Calculated properties

* Ti2FePd (Fm-3m): r2SCAN calculated E_g 0.00 eV
* marcasite-type iron diselenide (Pnnm, #58): r2SCAN calculated E_g 0.79 eV; vs expt.: band gap = 1.0 eV (orthorhombic)